crystal, symmetry, case, functional, result
tetragonal V8Au, I4/mmm, "(110) facet, 6.3 Å thick film", DFT-PBEsol, theoretical band gap 0.00 eV
hexagonal CrIr5, P-62m, "(10-10) facet, 4.1 Å thick film", DFT-HSE06, electronic DOS in a window of about ±0.2 eV centered on the Fermi energy 0.609 states/eV per atom; spin polarization around the Fermi energy 36.82 %; highest spin magnetic moment among all atomic sites 3.205 μB
Na4LiI5, Immm, -, DFT-r2SCAN, conduction-band effective mass 0.29 m_0
orthorhombic Rb2NiS2, Immm, "(010) facet, 10.7 Å thick film", DFT-HSE06, conduction band minimum below the vacuum level 3.05 eV